First-principles data

rev-vdW-DF2 gives decomposition of surface-bound SiHOC(CH3)(CHC(CH3)(O)) to adsorbed acetylacetonate and adsorbed SiH on ruthenium (0001) (acac: acetylacetonate) a TS O···Si distance (bond cleavage) of 2.63 angstrom, a TS imaginary mode frequency with a frozen slab (absolute value) of 90 cm⁻¹, a q_Bader(ads) at the TS of -0.47 e and a ΔZPE‡ (forward) of -0.03 eV. rev-vdW-DF2 gives the breakup of surface-bound SiIOC(CH3)(CHC(CH3)(O)) into surface-bound acac and SiI fragments on the IrSi(011) slab terminated by silicon (bulk cell edges b < a < c) (acac: acetylacetonate) (remark: a much lower path may exist) a TS O···Si distance (bond cleavage) of 2.24 angstrom, a TS imaginary mode frequency with a frozen slab (absolute value) of 68 cm⁻¹, a q_Bader(ads) at the TS of -0.21 e and a ΔZPE‡ (forward) of -0.06 eV. rev-vdW-DF2 gives the decomposition of surface-bound SiCl2OCH3 to surface-bound CH3O and SiCl2 on silicon-terminated NbSi2(10-12) a TS O···Si distance (bond cleavage) of 3.42 angstrom, a TS imaginary mode frequency with a frozen slab (absolute value) of 89 cm⁻¹, a q_Bader(ads) at the TS of -1.00 e and a ΔZPE‡ (forward) of -0.03 eV. rev-vdW-DF2 gives the formation of SiH3* and dmap* from SiH3OCH(CH2N(CH3)2)(CH3)* on the Ni-terminated (100) facet of δ-Ni2Si (indexed with b < a < c) (dmap: 1-dimethylamino-2-propoxide) (remark: it probably has a faster way to split) a TS O···Si distance (bond cleavage) of 2.56 angstrom, a TS imaginary mode frequency with a frozen slab (absolute value) of 124 cm⁻¹, a q_Bader(ads) at the TS of -0.55 e and a ΔZPE‡ (forward) of -0.06 eV. rev-vdW-DF2 predicts that the Cu(111)-mediated cleavage SiH2OCH(CH2N(CH3)2)(CH3)_ads → dmap_ads + SiH2_ads (dmap: 1-dimethylamino-2-propoxide) has a TS O···Si distance (bond cleavage) of 2.57 angstrom, a TS imaginary mode frequency with a frozen slab (absolute value) of 132 cm⁻¹, a q_Bader(ads) at the TS of -0.38 e and a ΔZPE‡ (forward) of -0.04 eV. rev-vdW-DF2 gives SiO* dissociation to O* and Si* on the Al-terminated θ-CuAl2(001) surface a TS O···Si distance (bond cleavage) of 2.40 angstrom, a TS imaginary mode frequency with a frozen slab (absolute value) of 286 cm⁻¹, a q_Bader(ads) at the TS of -2.34 e and a ΔZPE‡ (forward) of -0.02 eV. rev-vdW-DF2 gives the decomposition of surface-bound SiIOCH3 to surface-bound CH3O and SiI on silicon-terminated TaSi2(10-12) a TS O···Si distance (bond cleavage) of 2.21 angstrom, a TS imaginary mode frequency with a frozen slab (absolute value) of 99 cm⁻¹, a q_Bader(ads) at the TS of -0.87 e and a ΔZPE‡ (forward) of -0.02 eV. rev-vdW-DF2 gives the elementary step Si(CH3)2(OC(CH3)(CHC(CH3)(O)))* → Si(CH3)2* + acac* over Co(0001) (acac: acetylacetonate) a TS O···Si distance (bond cleavage) of 2.63 angstrom, a TS imaginary mode frequency with a frozen slab (absolute value) of 84 cm⁻¹, a q_Bader(ads) at the TS of -0.82 e and a ΔZPE‡ (forward) of -0.08 eV.